Calculated properties

| crystal | symmetry | system | functional | remark | result |
|---|---|---|---|---|---|
| orthorhombic AuTl | Pnma, orthorhombic | - | HSE06 hybrid DFT | - | Debye temperature (elastic) 83.45 K |
| cubic CSe | P2$_{1}$3, cubic | - | DFT-LDA | - | calculated VBM–CBM gap 0.00 eV |
| Hg3S2Se | R3m | - | rev-vdW-DF2 | doubtful: it includes the strain energy of another functional's geometry | E$_{form}$ -0.18 eV atom⁻¹ |
| orthorhombic K$_{2}$MnF$_{4}$ | Fmmm, orthorhombic | at the lattice parameters of Rb$_{2}$MnF$_{4}$ | HSE06 hybrid DFT | - | calculated VBM–CBM gap 4.72 eV |